Calculations on R3m InGaZnO4(11-20) on R-3m TlBiS2(01-12) with r2SCAN+rVV10 with HSE06 band edges (remark: this method missed its lab check) yield a conduction band step from TlBiS2 to InGaZnO4 of 0.80 eV. Calculations on N_O-N_O in rhombohedral lanthanum aluminate with DFT-HSE06 (remark: shallow levels aren't counted) yield a highest stable charge state q_max of 4 e and a q_min (most negative stable charge) of -2 e.